1. Si(110), with one H on each top Si atom, etch step (*Si)(*SiH)SiCl2 + HCl(g) → (*SiH)SiCl3 + *SiH (HCl breaking the Si-Si back bond; once the site has reacted with 1 HCl), 1.25 nm² cell: transition-state theory on HSE06-D3(BJ)//r²SCAN+rVV10 with a ωB97M-V cluster correction (remark: r2SCAN+rVV10 missed its lab check on barriers) log10 of the reaction rate per free site in s⁻¹ from the gas phase at 1 Torr and 25 °C -26.2, log10 of the reaction rate per free site in s⁻¹ from the gas phase at 1 Torr and 250 °C -13.7, log10 of the reaction rate per free site in s⁻¹ from the gas phase at 1 Torr and 600 °C -7.0, log10 of the rate constant in s⁻¹ for reaction from the adsorbed state at 25 °C -20.5, log10 of the rate constant in s⁻¹ for reaction from the adsorbed state at 250 °C -6.7
2. α-cristobalite SiO2(101) with 4.9 single silanols per nm², reaction W(CO)6 → W(CO)5* + CO (neutral ligand's displacement), 1.63 nm² cell: transition-state theory on ωB97M-V//r²SCAN+rVV10 (remark: not checked against measurements) log10 of the reaction rate per free site in s⁻¹ from the gas at 1 Torr and 100 °C -13.1, log10 of the reaction rate per free site in s⁻¹ from the gas at 1 Torr and 200 °C -10.2, log10 of the reaction rate per free site in s⁻¹ from the gas at 1 Torr and 300 °C -8.2, log10 of the reaction rate per free site in s⁻¹ from the gas at 1 Torr and 400 °C -6.8, log10 of the rate constant in s⁻¹ from the adsorbed state at 100 °C -7.9, log10 of the rate constant in s⁻¹ from the adsorbed state at 200 °C -3.5
3. Si0.5Ge0.5(100)-(2×1), with one H on each dimer atom, etch step (*Ge)SiF3 + HF(g) → *GeH + SiF4(g) (HF breaking the last Si-Ge back bond; once the site has reacted with 2 HF), at a site where one Si atom starts bonded to F at 1.58, F at 1.59, F at 1.59, Ge at 2.37 Å, 1.22 nm² cell: transition-state theory on RPBE//r²SCAN+rVV10 (remark: r2SCAN+rVV10 missed its lab check on barriers; one random arrangement of the alloy) log10 of the reaction rate per free site (s⁻¹) from the gas at 1 Torr and 25 °C -22.0, log10 of the reaction rate per free site (s⁻¹) from the gas at 1 Torr and 250 °C -11.5, log10 of the reaction rate per free site (s⁻¹) from the gas at 1 Torr and 600 °C -5.8